Computed values

When SnPt3S8 [P-3m1] is calculated with rVV10, the hole mass (harmonic mean over directions) is 0.550 m_e, the shear modulus (Hill average) is 30.69 GPa, the Young's modulus (Hill average) is 75.99 GPa, the elastic constant C11 is 170.8 GPa, the elastic constant C12 is 47.67 GPa and the elastic constant C13 is 27.41 GPa.
When orthorhombic Pb<sub>2</sub>TeSe [Pmmm, #47] is calculated with DFT-PBEsol, the bulk modulus is 49 GPa.
We ran DFT-HSE06 on a (110)-oriented surface of tetragonal Y<sub>4</sub>HfRh<sub>5</sub> [P4/mmm, #123] (9.4 Å film) and found that its work function is 3.60 eV.
We ran DFT-PBEsol on tetragonal La<sub>2</sub>MnPt<sub>4</sub>Si<sub>3</sub> [P-4m2, #115] (remark: not the ground state) and found that its lattice constant a is 4.258 Å and its lattice constant c is 9.974 Å.